Calculated properties

Formula, Space group, System, Theory, Remark, Result, measured
TaMoN, P4/nmm, "Cr substituting for Mo, 1 in 8", PBEsol+DMFT, -, largest lasting moment of a d shell in the paramagnet 0.100 μB; largest instantaneous moment of a d shell 1.889 μB, -
cubic TiS2, Fd-3m, "Lu substituting for Ti, 1 in 16", hybrid DFT (HSE06), doubtful: it includes the strain energy of another functional's geometry, substitution energy -0.08 eV, -
Np, P4/nmm, "(100)-oriented surface, 11.4 Å thick film", DFT (r2SCAN), -, theoretical band gap 0.00 eV, "bulk Np (β, P4/nmm): band gap = 0 eV (metallic, no gap)"
TaW3Mo3N7, Cm, "neutral W vacancy defect (site 2 of 3), vs. pure elements, 42 atoms/cell", TM, doubtful: it includes the strain energy of another functional's geometry, formation energy -1.48 eV, -
GeSi7, P-4m2, "Co-for-Si substitution (site 3 of 4), 1 out of 28", DFT (r2SCAN), -, lattice constant a 3.866 Å; lattice constant c 10.81 Å; mean distance from the doped site to its 4 nearest neighbours 2.249 Å; change in volume per atom -1.010 %, -
Rb2MgZn2Se4, C2/m, -, r2SCAN+rVV10, -, volume 25.9 Å³/atom, -
ScGaAl4N6, P3m1, "O-for-N substitution (site 2 of 6), 1 out of 24", DFT (r2SCAN), -, substitution energy -0.79 eV, -
Ir2CoPt, P4mm, "(110)-oriented surface, 5.7 Å thick film", PBEsol+DMFT, -, largest lasting moment of a d shell in the paramagnet 0.974 μB; largest instantaneous moment of a d shell 1.711 μB; mass enhancement of the quasiparticles 1.679, -
InSbS, Cm, "sheet, 1 layer", r2SCAN+D3(BJ), doubtful, electron affinity 5.27 eV, -
TiZnGa, -, "slab model of the (11-20) surface, approx. thickness 8 Å, Pb instead of the outermost Ga", DFT (r2SCAN), -, density of states within about 0.2 eV of the Fermi level 0.520 states/eV per atom, -
BaFeN3, C2/m, -, DFT-PBEsol, without LO-TO splitting, highest zone-center phonon 1830 cm-1, -
Mn2Pt5Zn, -, "slab model of the (100) surface, approximately 8 Å thick, {110} in cubic notation, with vanadium replacing the outermost manganese", DFT (r2SCAN), -, theoretical band gap 0.00 eV, -
La4Pt2Pd6Al7Ni, Amm2, middle pair, TM, doubtful: it includes the strain energy of another functional's geometry, interaction energy of the pair (negative for attraction) -0.060 eV, -
MgHgS2, Cm, "(010)-oriented surface, 7.6 Å thick film", HISS, -, theoretical band gap 3.03 eV, -
La2TiRh4Si3, C222, "As-for-Si substitution (4-fold site), 1 out of 9", PET-MAD-S 1.6 (machine-learned potential), -, substitution energy -0.26 eV, -
Heusler TiCo2Al, -, "Y-for-Ti substitution, 1 out of 8", r2SCAN+rVV10, -, density of states within about 0.4 eV of the Fermi level 0.372 states/eV per atom; spin polarisation near the Fermi level 78.17 %; net spin moment of the cell 7 μB; largest spin moment on one atom 0.771 μB, -